Calculated properties

Within PBE, Hf4CdAlC2 [P-6m2] (on the lattice of Ti4CdAlC2) is found to have a density of electronic states g(E) within roughly 0.2 eV on either side of the Fermi level of 0.508 states/eV per atom.

Within PBE, TiAl2 [Cmmm] (+2.25% uniaxial strain along [001]) is found to have a density of electronic states g(E) within roughly 0.2 eV on either side of the Fermi level of 0.437 states/eV per atom, an energy difference ΔE with respect to the unstrained lattice of 3.754 meV/atom and a uniaxial tensile stress (negative in compression) of 3.366 GPa.

AgIn3 [I4/mmm] was studied in r2SCAN+rVV10, where its density of electronic states g(E) within roughly 0.2 eV on either side of the Fermi level equals 0.397 states/eV per atom and its ⟨vF⟩ equals 13.19 10⁵ m/s.

Within MS2, CoPdGe [P4/nmm] (on the lattice of IrPdGe) is found to have a density of electronic states g(E) within roughly 0.2 eV on either side of the Fermi level of 0.335 states/eV per atom, a DOS spin polarization near EF of -38.65 % and a largest atomic spin magnetic moment of 1.289 Bohr magnetons.